DFT results

Formula	System	Theory	Remark	Zr 3d5/2 BE (vs. E_vac of the adsorbate-free surface, one-point calibration to experiment) [eV]
OH-terminated m-ZrO₂(1̄11) (4.5 bridging OH nm⁻²)	surface Zr atom (bonded to 6 O, and to Cl of the adsorbate; 1.6 Å below the adsorbate-free surface's top heavy atom) beside reacted SOCl2 (split into OS (on O and Zr), HCl (with H from the slab, on Zr) and Cl (on Zr)), areal coverage of 0.75 per square nanometer	PBEsol ΔSCF on r2SCAN+rVV10 geometries	its lab check passed, but had no case like this; its calibration, in a metal, may not carry over; other products may be lower; less sure for a transition metal in a compound	185.57